ZrZnCu (P-6m2) | r²SCAN | ab-plane electron-phonon resistivity at 300 K 85.26 micro-ohm cm | electron-phonon coupling strength λ 0.840 | 300 K electron mean free path 2.501 nm
Ba2ZrTaO6 (Fm-3m) | PET-OMAD-S (machine-learned potential) | volume per atom 14.1 Å³/atom
SrLaGa<sub>4</sub> (I-4m2) | HSE06 (remark: doubtful: it includes the strain energy of another functional's geometry) | formation energy per atom -0.62 eV atom⁻¹
LiCdPTe<sub>4</sub> (I-4) | r²SCAN | m<sub>h</sub>* (harmonic average over directions) 0.587 mₑ